Within ωB97M-V/C-PCM//B3LYP-D4, the aqueous reaction HF + H16Ge10O2 (SMILES [OH][Ge]1([OH])[GeH]2[GeH2][GeH]3[GeH2][GeH]([GeH2]2)[GeH2][GeH]1[GeH2]3) → H17FGe10O2 (SMILES [OH][Ge]([OH])([F])[GeH]1[GeH2][GeH]2[GeH2][GeH2][GeH2][GeH]([GeH2]2)[GeH2]1) (pure water as a continuum only, non-dissociated solutes at 1 mol/L) (remark: checked against only a few measurements) is found to have a Δ_rG(25 °C) of -2.7 kJ mol⁻¹.